Simulation summary

| formula | symmetry | case | theory | remark | surface energy per unit area [J/m2] |
|---|---|---|---|---|---|
| indium gallium aluminum arsenide InGaAlAs₃ | Imm2, #44 | (010)-oriented surface, t_film = 8.2 Å | WC | doubtful: it includes the strain energy of another functional's geometry | 0.7 |